Relaxed structures from a DFT study of O on As's site at the As core of the perfect 60° dislocation in GaAs (F-43m)

They can include metastable forms and reference structures, such as a clean host or a free molecule. Learned potentials proposed many of the starting structures, and made any amorphous part.

The defect in the dipole's cell (As287Ga288O, net moment 1 μB), relaxed in r2SCAN:
576
Lattice="18.9511 -19.7375 -0.8986 22.6495 19.7375 0.508 0 0 16.0337" pbc="T T T"
As 24.823 -0.432 -0.21
As 23.015 -3.713 0.025
Ga 18.332 -2.876 0.022
Ga 25.323 -2.871 0.026
Ga 23.182 -6.178 0.15
As 16.089 -3.737 0.115
As 20.644 -16.862 0.194
Ga 16.126 -16.036 0.248
Ga 23.022 -16.041 0.2
As 23.19 -13.573 0.232
As 25.609 -10.296 0.238
Ga 20.927 -9.455 0.22
As 20.872 -6.993 0.166
As 27.957 -6.928 0.22
Ga 16.258 -6.183 0.23
As 30.34 -3.438 0.193
As 16.277 -13.581 0.303
Ga 25.556 -12.791 0.259
Ga 18.579 -12.74 0.254
As 18.621 -10.282 0.258
Ga 27.951 -9.448 0.288
Ga 30.298 -5.991 0.287
Ga 14.064 -9.481 0.366
As 14.005 -7.057 0.364
Ga 11.628 -3.01 0.38
As 11.775 -10.27 0.501
Ga 32.879 -2.734 0.494
As 11.09 -0.653 0.523
Ga 9.444 -6.311 0.634
As 40.43 -0.436 0.644
As 7.152 -7.043 0.704
As 33.518 -0.314 0.721
Ga 35.925 0.45 0.673
As 9.436 -3.91 0.768
Ga 5.107 -2.884 0.84
As 36.465 2.877 0.823
As 5.577 -0.472 1.02
Ga 1.197 0.442 1.024
Ga 32.139 3.97 1.002
Ga 34.439 7.056 0.95
As 32.13 6.362 1.053
Ga 7.983 0.104 1.226
As 8.799 2.558 1.206
As 29.902 3.114 1.153
Ga 27.563 7.082 1.242
Ga 29.812 10.286 1.15
Ga 11.33 3.39 1.344
As 11.31 5.961 1.293
As 13.653 9.434 1.295
As 27.521 9.502 1.251
Ga 22.968 10.278 1.348
Ga 25.309 13.579 1.323
Ga 25.453 3.744 1.419
As 18.408 6.15 1.428
As 25.317 6.19 1.356
Ga 13.644 6.91 1.359
Ga 20.714 6.982 1.415
As 20.665 9.442 1.381
Ga 15.997 10.269 1.361
As 23.011 12.732 1.371
As 16.058 12.758 1.359
Ga 18.416 13.56 1.394
As 18.614 16.024 1.448
As 25.457 16.025 1.393
Ga 20.985 16.866 1.45
As 16.261 2.835 1.507
As 23.218 2.861 1.521
Ga 18.565 3.686 1.522
As 14.38 -0.52 1.755
As 21.37 -0.441 1.782
As 28.275 -0.356 1.786
Ga 16.641 0.387 1.75
Ga 23.626 0.422 1.754
As 19.523 -3.715 2.041
Ga 21.802 -2.884 2.004
Ga 30.279 0.895 2.046
As 26.605 -3.659 2.072
Ga 14.934 -2.912 2.113
Ga 28.952 -2.768 2.129
As 17.202 -16.88 2.243
Ga 19.537 -16.025 2.209
Ga 22.039 -12.741 2.234
As 22.091 -10.275 2.227
Ga 24.424 -9.467 2.23
As 17.42 -7.008 2.226
As 24.389 -6.988 2.17
Ga 19.701 -6.172 2.164
Ga 26.715 -6.14 2.198
As 19.708 -13.565 2.252
Ga 15.184 -12.743 2.324
As 15.206 -10.312 2.343
As 29.118 -10.329 2.312
Ga 17.484 -9.459 2.269
As 31.474 -6.89 2.321
As 12.754 -3.872 2.338
Ga 12.859 -6.285 2.386
Ga 10.625 -9.503 2.529
Ga 33.851 -6.119 2.459
As 34.017 -3.635 2.504
As 10.591 -7.097 2.59
Ga 36.451 -2.857 2.562
Ga 6.071 -6.188 2.723
Ga 8.377 -2.805 2.733
As 36.983 -0.426 2.668
Ga 39.363 0.422 2.662
As 6.149 -3.755 2.809
O 8.418 -0.863 2.844
Ga 32.578 0.727 2.766
Ga 35.462 3.794 2.85
As 35.536 6.219 2.93
As 2.252 -0.419 3.029
As 33.173 3.086 2.974
Ga 4.628 0.403 3.072
As 5.201 2.835 3.094
Ga 7.653 3.59 3.127
Ga 30.993 7.118 3.081
As 30.958 9.521 3.133
Ga 28.766 3.908 3.174
As 7.763 6.082 3.169
As 28.716 6.317 3.229
Ga 10.136 6.88 3.258
As 24.114 9.462 3.344
Ga 12.485 10.318 3.276
Ga 26.394 10.317 3.269
As 26.422 12.755 3.308
As 12.701 2.687 3.397
As 26.603 2.914 3.429
As 14.886 6.12 3.385
As 21.889 6.164 3.423
Ga 17.213 6.969 3.418
Ga 24.167 7.012 3.364
As 17.179 9.444 3.373
Ga 19.507 10.266 3.385
As 19.563 12.731 3.396
Ga 21.89 13.565 3.386
As 22.078 16.022 3.445
Ga 24.406 16.889 3.419
As 19.778 2.86 3.549
Ga 15.014 3.639 3.473
Ga 22.052 3.708 3.51
Ga 20.176 0.415 3.749
Ga 27.049 0.496 3.74
As 17.914 -0.441 3.772
As 24.825 -0.433 3.8
Ga 13.24 0.268 3.788
As 23.019 -3.713 4.037
Ga 18.352 -2.877 4.029
Ga 25.326 -2.872 4.035
As 16.113 -3.747 4.114
As 20.647 -16.863 4.204
Ga 23.027 -16.037 4.192
As 23.19 -13.57 4.237
As 25.609 -10.295 4.245
Ga 20.928 -9.456 4.23
As 20.874 -6.994 4.177
As 27.956 -6.927 4.226
Ga 16.272 -6.195 4.234
Ga 23.184 -6.179 4.16
As 30.339 -3.437 4.201
Ga 16.126 -16.034 4.264
As 16.277 -13.58 4.321
Ga 25.556 -12.788 4.263
Ga 18.579 -12.741 4.264
As 18.622 -10.283 4.269
Ga 27.951 -9.446 4.293
As 14.033 -7.108 4.34
Ga 30.298 -5.99 4.295
Ga 14.078 -9.521 4.36
Ga 11.651 -3.133 4.368
As 11.777 -10.277 4.503
Ga 32.877 -2.734 4.503
Ga 9.414 -6.271 4.575
As 11.168 -0.752 4.621
Ga 8.557 0.069 4.601
As 7.138 -7.038 4.71
As 9.386 -3.848 4.669
As 40.434 -0.434 4.661
As 33.517 -0.313 4.731
Ga 35.924 0.45 4.684
Ga 5.137 -2.837 4.82
As 36.465 2.877 4.834
As 5.875 -0.488 4.953
Ga 1.204 0.438 5.046
As 8.889 2.611 5.048
Ga 32.137 3.968 5.011
Ga 34.437 7.05 4.957
As 32.128 6.36 5.061
As 29.901 3.114 5.162
Ga 27.563 7.083 5.25
Ga 29.809 10.288 5.156
Ga 11.35 3.467 5.295
As 11.325 6.005 5.291
As 13.659 9.446 5.301
As 27.518 9.504 5.258
Ga 25.322 13.59 5.329
Ga 25.454 3.744 5.427
As 18.417 6.162 5.436
As 25.316 6.191 5.364
Ga 13.662 6.929 5.362
Ga 20.722 6.99 5.423
As 20.671 9.449 5.389
Ga 16.004 10.276 5.369
Ga 22.974 10.285 5.356
As 23.022 12.74 5.378
As 16.061 12.763 5.368
Ga 18.42 13.563 5.405
As 25.486 16.037 5.397
As 16.284 2.845 5.521
As 23.219 2.862 5.529
Ga 18.582 3.701 5.531
As 18.619 16.027 5.461
Ga 20.991 16.868 5.465
As 14.555 -0.503 5.794
As 21.371 -0.44 5.796
As 28.275 -0.357 5.796
Ga 16.779 0.413 5.767
Ga 23.628 0.421 5.764
Ga 21.806 -2.883 6.016
As 19.527 -3.716 6.054
As 26.606 -3.659 6.083
Ga 14.972 -2.935 6.113
Ga 28.953 -2.768 6.138
Ga 30.279 0.895 6.056
Ga 19.54 -16.022 6.215
Ga 22.041 -12.742 6.241
As 22.093 -10.275 6.237
Ga 24.426 -9.466 6.238
As 17.421 -7.011 6.24
As 24.391 -6.988 6.18
Ga 19.703 -6.173 6.176
Ga 26.716 -6.14 6.206
As 17.205 -16.879 6.255
As 19.709 -13.563 6.262
Ga 15.181 -12.732 6.342
As 29.118 -10.325 6.318
Ga 17.482 -9.46 6.28
As 31.475 -6.888 6.329
As 12.833 -4.001 6.28
As 15.199 -10.297 6.37
Ga 12.898 -6.392 6.366
Ga 10.614 -9.481 6.513
As 10.581 -7.067 6.544
Ga 33.852 -6.117 6.468
As 34.017 -3.634 6.513
Ga 36.451 -2.855 6.572
Ga 6.048 -6.213 6.741
As 36.981 -0.424 6.679
Ga 39.361 0.423 6.673
As 6.094 -3.785 6.815
Ga 8.371 -3.074 6.767
Ga 32.577 0.728 6.776
Ga 35.461 3.796 6.859
As 35.536 6.222 6.939
As 8.832 -0.664 7.003
As 2.351 -0.422 7.006
Ga 4.776 0.397 6.967
As 33.172 3.087 6.983
As 11.242 -0.876 7.102
As 5.229 2.836 7.077
Ga 7.682 3.52 7.075
As 7.779 6.044 7.147
Ga 30.993 7.119 7.088
As 30.956 9.523 7.138
Ga 28.765 3.909 7.183
As 28.715 6.318 7.237
Ga 10.134 6.885 7.262
Ga 12.487 10.321 7.284
Ga 26.388 10.306 7.28
As 26.406 12.739 7.321
As 12.69 2.794 7.401
As 26.602 2.915 7.438
As 14.895 6.146 7.393
As 21.889 6.164 7.433
Ga 17.225 6.983 7.428
Ga 24.167 7.009 7.374
As 17.186 9.455 7.383
As 24.11 9.457 7.354
Ga 19.515 10.274 7.394
As 19.573 12.738 7.405
Ga 21.902 13.571 7.394
Ga 24.44 16.895 7.422
Ga 15.038 3.674 7.485
Ga 22.056 3.709 7.521
As 22.103 16.028 7.454
As 19.784 2.863 7.561
Ga 13.285 0.42 7.674
As 17.943 -0.438 7.811
As 24.825 -0.433 7.812
Ga 20.198 0.42 7.777
Ga 27.049 0.497 7.75
As 23.02 -3.715 8.049
Ga 18.357 -2.879 8.044
Ga 25.326 -2.872 8.046
As 16.115 -3.75 8.131
As 20.664 -16.863 8.202
Ga 23.046 -16.045 8.194
As 23.198 -13.577 8.238
As 25.614 -10.307 8.245
Ga 20.929 -9.457 8.24
As 20.874 -6.995 8.189
As 27.957 -6.927 8.236
Ga 16.268 -6.197 8.244
Ga 23.186 -6.182 8.171
As 30.338 -3.437 8.21
Ga 11.639 -3.136 8.186
Ga 16.125 -16.031 8.271
As 16.276 -13.577 8.333
Ga 25.567 -12.808 8.253
Ga 18.58 -12.739 8.274
As 18.622 -10.282 8.281
Ga 27.952 -9.446 8.302
Ga 30.298 -5.99 8.304
Ga 14.068 -9.494 8.395
As 14.014 -7.073 8.396
As 11.769 -10.258 8.496
Ga 32.877 -2.734 8.511
Ga 9.468 -6.339 8.604
As 7.159 -7.035 8.715
As 9.443 -3.938 8.706
As 40.466 -0.434 8.652
As 33.514 -0.312 8.739
Ga 35.92 0.453 8.692
As 36.463 2.88 8.844
Ga 5.171 -2.857 8.868
As 5.756 -0.437 9.046
Ga 1.252 0.436 9.017
Ga 32.137 3.972 9.019
Ga 34.434 7.065 8.958
Ga 8.162 0.393 9.116
As 32.128 6.364 9.069
As 8.848 2.772 9.153
As 29.901 3.115 9.171
Ga 29.813 10.291 9.167
As 11.321 6.031 9.304
Ga 27.565 7.083 9.26
As 13.661 9.455 9.311
As 27.522 9.504 9.268
Ga 25.326 13.595 9.345
Ga 11.377 3.505 9.369
Ga 25.455 3.745 9.438
As 18.416 6.162 9.446
As 25.318 6.192 9.374
Ga 13.664 6.941 9.376
Ga 20.722 6.991 9.433
As 20.672 9.451 9.399
Ga 16.007 10.282 9.378
Ga 22.976 10.286 9.367
As 23.025 12.743 9.39
As 16.065 12.767 9.376
Ga 18.425 13.566 9.412
As 25.501 16.048 9.418
As 16.274 2.858 9.531
As 23.22 2.862 9.541
Ga 18.581 3.7 9.54
As 18.627 16.029 9.466
Ga 21.002 16.871 9.467
As 14.433 -0.504 9.711
Ga 16.688 0.415 9.741
As 21.379 -0.44 9.817
As 28.275 -0.356 9.806
Ga 23.634 0.423 9.781
Ga 21.805 -2.885 10.027
As 19.524 -3.716 10.069
As 26.606 -3.661 10.092
Ga 14.926 -2.929 10.098
Ga 28.953 -2.768 10.148
Ga 30.278 0.897 10.069
Ga 19.547 -16.025 10.216
Ga 22.048 -12.746 10.247
As 22.096 -10.279 10.244
Ga 24.433 -9.483 10.248
As 24.394 -7 10.189
Ga 19.699 -6.174 10.187
Ga 26.717 -6.143 10.217
As 17.21 -16.88 10.257
As 19.715 -13.566 10.267
As 29.119 -10.315 10.331
Ga 17.48 -9.456 10.29
As 17.416 -7.007 10.252
As 31.476 -6.884 10.339
As 12.706 -3.782 10.3
Ga 15.179 -12.729 10.353
As 15.197 -10.294 10.385
Ga 12.846 -6.22 10.38
Ga 10.633 -9.501 10.533
Ga 33.853 -6.115 10.476
As 34.018 -3.633 10.52
As 10.6 -7.096 10.585
Ga 36.452 -2.854 10.575
Ga 6.073 -6.205 10.75
As 36.989 -0.425 10.678
Ga 39.372 0.423 10.662
As 6.166 -3.773 10.843
Ga 8.463 -3.074 10.79
Ga 32.578 0.73 10.786
Ga 35.459 3.805 10.866
As 35.53 6.234 10.945
As 2.296 -0.415 11.034
As 33.172 3.09 10.991
As 9.079 -0.719 11.102
Ga 4.677 0.436 11.055
As 5.218 2.861 11.107
Ga 30.995 7.123 11.097
As 30.963 9.528 11.148
Ga 7.657 3.624 11.164
Ga 28.767 3.909 11.192
As 7.767 6.107 11.188
As 28.718 6.319 11.247
Ga 10.14 6.901 11.288
Ga 12.489 10.326 11.296
Ga 26.393 10.311 11.288
As 26.424 12.747 11.33
As 12.689 2.734 11.405
As 26.604 2.914 11.447
As 14.888 6.137 11.404
As 21.887 6.163 11.442
Ga 17.217 6.978 11.437
Ga 24.166 7.01 11.382
As 17.183 9.452 11.391
As 24.114 9.46 11.363
Ga 19.511 10.271 11.403
As 19.57 12.735 11.414
Ga 21.898 13.569 11.403
Ga 24.431 16.893 11.437
Ga 15.009 3.66 11.495
Ga 22.05 3.706 11.529
As 22.097 16.027 11.463
Ga 13.176 0.286 11.621
As 19.774 2.862 11.571
As 17.882 -0.434 11.796
As 24.826 -0.433 11.825
Ga 20.155 0.414 11.771
Ga 27.05 0.497 11.762
Ga 18.325 -2.873 12.042
As 16.078 -3.734 12.13
As 23.019 -3.716 12.057
Ga 25.326 -2.873 12.055
As 20.65 -16.861 12.216
Ga 23.028 -16.03 12.216
Ga 20.93 -9.459 12.247
As 20.873 -6.997 12.197
As 27.958 -6.928 12.247
Ga 23.185 -6.183 12.176
As 30.34 -3.437 12.218
Ga 16.129 -16.034 12.276
As 16.278 -13.579 12.338
As 23.193 -13.567 12.257
Ga 25.563 -12.802 12.303
Ga 18.582 -12.74 12.279
As 18.622 -10.282 12.287
As 25.613 -10.305 12.273
Ga 27.952 -9.448 12.32
Ga 16.253 -6.181 12.251
Ga 30.298 -5.99 12.314
Ga 14.054 -9.455 12.387
As 13.986 -7.022 12.378
Ga 11.642 -3.018 12.391
As 11.77 -10.258 12.526
Ga 32.878 -2.732 12.519
As 11.139 -0.65 12.451
Ga 9.463 -6.362 12.628
As 7.155 -7.047 12.732
As 9.47 -3.979 12.745
As 40.431 -0.435 12.662
As 33.523 -0.312 12.745
Ga 35.929 0.454 12.693
As 36.466 2.882 12.846
Ga 5.169 -2.862 12.877
Ga 1.196 0.444 13.035
Ga 32.138 3.975 13.028
Ga 34.438 7.066 12.976
As 5.726 -0.449 13.064
Ga 8.152 0.339 13.118
As 32.13 6.367 13.078
As 8.836 2.74 13.175
As 29.903 3.116 13.18
Ga 29.81 10.283 13.176
As 11.318 6.008 13.313
Ga 27.562 7.079 13.268
As 13.657 9.448 13.32
As 27.52 9.499 13.277
Ga 11.359 3.467 13.358
Ga 25.452 3.742 13.445
As 25.315 6.188 13.382
Ga 13.654 6.932 13.385
Ga 20.717 6.986 13.441
As 20.67 9.447 13.407
Ga 16.002 10.276 13.387
Ga 22.974 10.284 13.375
As 23.024 12.74 13.397
As 16.06 12.763 13.384
Ga 18.418 13.562 13.42
Ga 25.326 13.59 13.351
As 25.502 16.04 13.423
As 16.259 2.846 13.54
As 23.216 2.86 13.548
As 18.41 6.157 13.455
As 18.616 16.026 13.473
Ga 20.987 16.867 13.472
Ga 18.564 3.694 13.55
As 14.428 -0.512 13.73
As 21.352 -0.441 13.814
As 28.281 -0.355 13.814
Ga 16.672 0.403 13.769
Ga 23.614 0.419 13.783
Ga 21.791 -2.884 14.029
As 19.508 -3.713 14.067
As 26.608 -3.659 14.1
Ga 14.925 -2.914 14.131
Ga 30.284 0.897 14.072
Ga 19.539 -16.024 14.23
As 24.392 -6.988 14.197
Ga 19.692 -6.17 14.19
Ga 26.717 -6.139 14.225
Ga 28.955 -2.768 14.156
As 17.206 -16.884 14.266
As 19.711 -13.565 14.277
Ga 22.041 -12.742 14.263
As 22.094 -10.276 14.254
As 29.117 -10.336 14.343
Ga 17.477 -9.452 14.295
Ga 24.426 -9.466 14.259
As 17.408 -7.002 14.254
As 31.473 -6.892 14.348
Ga 15.178 -12.72 14.351
As 15.19 -10.281 14.374
Ga 12.854 -6.256 14.418
As 12.738 -3.842 14.387
Ga 33.849 -6.12 14.485
As 34.015 -3.636 14.528
Ga 10.626 -9.488 14.561
As 10.589 -7.082 14.627
Ga 36.448 -2.856 14.585
As 36.981 -0.426 14.689
Ga 39.36 0.421 14.68
Ga 6.065 -6.201 14.758
Ga 8.464 -3.08 14.793
Ga 32.583 0.729 14.79
As 6.158 -3.772 14.857
Ga 35.464 3.799 14.873
As 2.251 -0.418 15.034
Ga 4.614 0.436 15.036
As 33.175 3.09 14.998
As 35.535 6.227 14.955
As 5.195 2.847 15.118
Ga 30.995 7.121 15.107
As 9.019 -0.724 15.2
Ga 7.656 3.525 15.213
Ga 28.766 3.909 15.2
As 7.77 6.041 15.218
As 30.961 9.524 15.159
As 28.717 6.318 15.255
Ga 10.134 6.867 15.302
Ga 12.484 10.315 15.306
Ga 26.391 10.309 15.296
As 26.419 12.744 15.339
As 12.666 2.712 15.408
As 14.879 6.124 15.412
As 21.885 6.16 15.449
Ga 17.209 6.969 15.446
Ga 24.164 7.008 15.39
As 17.178 9.444 15.4
As 24.112 9.457 15.371
Ga 19.506 10.266 15.411
As 19.564 12.731 15.42
Ga 21.891 13.565 15.409
Ga 24.413 16.888 15.434
As 26.603 2.915 15.454
Ga 14.989 3.644 15.502
Ga 22.047 3.704 15.537
As 22.083 16.023 15.466
Ga 13.112 0.259 15.633
As 19.772 2.858 15.576
As 17.878 -0.44 15.817
Ga 20.149 0.412 15.786
Ga 27.048 0.497 15.764
